Computed values

Within r2SCAN, an O atom (neighbours Ga at 1.89 Å (which has 4 O), Ga at 1.94 Å (4 O), Ga at 2.00 Å (6 O), Zn at 2.26 Å (5 O)) in non-crystalline In–Ga–Zn oxide with [In]:[Ga]:[Zn] = 1:4:1 (melt-quench model no. 8, without defects) (remark: not checked against measurements; a learned potential made the glass) is found to have an initial-state chemical shift of the O 1s binding energy from its mean in the defect-free film of 0.24 eV.